Computed values

Task: estimate the rev-vdW-DF2 result for the reaction Ta(CH3)3Cl2* + SiI3* → Ta(CH3)3Cl* + SiClI3* on Si-terminated TaSi2(10-12) (remark: this method puts whole depositions too far uphill).
Answer: reaction energy (each species adsorbed separately) 1.28 eV

Task: estimate the LAK on r2SCAN geometries result for an O atom (bonded to 2 In and 1 Ga; 3.89 Å from the defect) at interstitial H (charge -1; as H on metal; nearest metals Zn at 1.8 Å, In at 1.9 Å, Zn at 2.5 Å, In at 2.7 Å and Ga at 3.3 Å) in amorphous In-Ga-Zn oxide (In:Ga:Zn = 3:1:2) (remark: such values missed their lab check; a learned potential made the glass; usually not the lowest form at this charge; includes a lasting rearrangement of the glass).
Answer: quadrupole coupling C_Q of ¹⁷O -4.56 MHz

Task: estimate the rev-vdW-DF2 result for an adlayer of atomic W on Si-terminated tetragonal WSi2(112) (1.24 nm² cell) (remark: at best metastable in rev-vdW-DF2).
Answer: work function (18.5 per nm²) 4.53 eV and mean Bader charge per adsorbate (18.5 per nm²) 0.03 e

Q: What does scalar-relativistic PBE0 give for an isolated neutral He–In atom pair (lowest-energy state found, with respect to the isolated atoms) (remark: not checked against measurements)?
A: The interaction energy (0.3 Å apart) is 862.7 eV, the interaction energy (0.35 Å apart) is 594.7 eV, the interaction energy (0.4 Å apart) is 419.8 eV, the interaction energy (0.45 Å apart) is 303.9 eV, the interaction energy (0.5 Å apart) is 225.6 eV and the interaction energy (0.6 Å apart) is 133.0 eV.

Q: What does PBEsol on rescaled r2SCAN geometries give for Cl migration by the interstitial mechanism in TiSi2 in Fddd (at rest Cl takes a site of Si and pushes that atom out) (remark: not checked against measurements)?
A: The migration barrier for diffusion in three dimensions (without zero-point energy) is 1.39 eV and the migration barrier for diffusion in three dimensions (with zero-point energy from r2SCAN) is 1.38 eV.

Task: estimate the PBEsol (partly with r2SCAN force constants) + T-matrix and Boltzmann transport result for a rhenium-for-aluminum substitution in α-Al2O3 in R-3c (charge state +1, 3 unpaired electrons, free-carrier scattering neglected, directionally averaged) (remark: the same calculation in r2SCAN missed its lab check on dopants that give free carriers; the defect's scattering is probably a little low; leaves out scattering by the defect's spin or reorientation; may not be converged in the phonon mesh).
Answer: threshold defect concentration (lowering the lattice thermal conductivity at 300 K by 10%) 1.4e+19 cm⁻³ and threshold defect concentration (lowering the lattice thermal conductivity at 300 K by 50%) 2.5e+20 cm⁻³

Q: What does r2SCAN+rVV10//rev-vdW-DF2 give for the surface reaction Mo(NH)Cl3(ads) → MoNCl3(ads) + H(ads) on the Mo/N-terminated (001) plane of β-Mo2N (remark: the same calculation in rev-vdW-DF2 missed its lab check; the program warned about an electronic state)?
A: The activation barrier from the adsorbed reactant is 1.08 eV.

Q: What does RPBE//rev-vdW-DF2 give for Al(C2H5)I2 on the Al-terminated (110) surface of Al3Ti (remark: the same calculation in rev-vdW-DF2 missed its lab check)?
A: The adsorption energy (negative if bound) is -0.96 eV and the formation energy (against Al(s), CH4(g), HI(g) and H2(g)) is -1.28 eV.

Q: What does HSE06 give for a carbon–silicon defect pair (C(O)–Si(Hf)) in polar orthorhombic HfO2 in Pca2_1 (most favourable atomic arrangement for each defect charge) (remark: not checked against measurements)?
A: The relaxation volume (charge +1, Fermi level at the valence band top) is -0.9 Å³ and the relaxation volume (charge +1, Fermi level at the conduction band bottom) is 0.5 Å³.

Task: estimate the r2SCAN + defect scattering theory result for chlorine at an interstitial site in RuSi in Pm-3m (remark: not checked against measurements; may not be converged with the cell's size).
Answer: residual resistivity in the dilute limit 25.5 μΩ cm per at.%

Task: estimate the r2SCAN ΔSCF on r2SCAN+rVV10 geometries result for an F atom (bonded to C) of intact adsorbed CF on Ir(111)-(2×2) with 0.25 ML of O in fcc sites (0.98 nm⁻² coverage) (remark: not checked against measurements; at best metastable, as a reacted form is lower; a bond of the surface opens).
Answer: core-level F 1s binding-energy shift (relative to F bonded to H in gaseous HF, after adding the adsorbate-free surface's work function) -2.58 eV, initial-state part of the F 1s shift (relative to F bonded to H in gaseous HF, after adding the adsorbate-free surface's work function) 1.95 eV and final-state (screening) part of the F 1s shift (relative to F bonded to H in gaseous HF, after adding the adsorbate-free surface's work function) -4.53 eV

Q: What does ωB97M-V//ωB97X-D3(BJ) give for the gas-phase dissociation GeCl2(OMe2)⁻ (in loosely held pieces) → GeCl2⁻ + Me2O (remark: not checked against measurements)?
A: The dissociation energy at 0 K is 0.28 eV.

Task: estimate the r2SCAN with HSE06 band edges + a polaron self-interaction correction result for potassium at an interstitial site in monoclinic ZrO2 in P2_1/c (under the most favourable growth conditions for the dopant, Δμ_K = -0.01 eV relative to the elemental phase) (remark: a lower state may be missing; not checked against measurements).
Answer: formation energy with Fermi level at valence band top (charge 0) 5.60 eV

Q: What does r2SCAN+rVV10 give for the reaction Si-O + HBr → Si-Br + H-O of one molecule with one Si-O bond in CH2-bridged OSG (SiCOH) with CH2 at 25% of the bridging sites (modeled as Si32C16O48H32) (single site chosen for a low-energy transition state: bond length 1.64 Å, Si under attack with 3 O and 1 C neighbors, departing O with 2 Si neighbors and a bond angle of 135°) (remark: not checked against measurements; the glass is a bond-switching model)?
A: The energy of the molecule beside the bond before it reacts (relative to the free gas and the empty glass) is -0.12 eV.

Task: estimate the r2SCAN result for an O atom (bonded to 1 Ga and 3 Zn; 3.22 Å from the defect) at interstitial H (charge +1; as a hydroxyl; nearest metals Ga at 2.4 Å, Zn at 2.5 Å, Zn at 2.6 Å, Ga at 2.8 Å and Zn at 3.1 Å) in amorphous GaZnO_x (Ga/Zn = 1/2) (remark: not checked against measurements; a learned potential made the glass; without the cell's charged background, about 0.2 eV higher per unit of positive charge; with the core hole its sign may differ).
Answer: initial-state O 1s binding-energy shift (relative to its element's mean in the defect-free film) 0.38 eV and initial-state O 1s binding-energy shift (relative to the same atom without the defect) 0.37 eV

Q: What does transition-state theory on optB88-vdW//r2SCAN+rVV10 give for the reaction O-H* + MoO2Cl2 → O-MoO2Cl* + HCl at a full inhibitor layer of CF3COOH (bound by CF3COOH + OH* → C2O2F3* + H2O; 3.4 per nm²) on OH-terminated amorphous SiO2 (4.1 OH nm⁻²) (A = 1.45 nm², P = 10 Pa) (remark: not checked against measurements; one patch of a glass that a learned potential made; the slab has a lower form; with estimated vibrations)?
A: The log10 of the net rate per site in s⁻¹, ignoring competing reactions (250 °C) is -9.4, the log10 of the net rate per site in s⁻¹, ignoring competing reactions (400 °C) is -7.6 and the log10 of the net rate per site in s⁻¹, ignoring competing reactions (550 °C) is -6.3.